Computed values

Task: estimate the DD-r2SCAN result for Hf-site Ni in baddeleyite-type hafnium dioxide (N↑ − N↓ equivalent to 1 μB at q = -1 and 2 μB at q = -2) (remark: the spin is unsure; the host also self-traps holes; such values missed their lab check).
Answer: vertical PL energy, valence band hole captured by the defect at q = -2 0.64 eV and vertical photoionization energy for hole emission from charge state -1 2.88 eV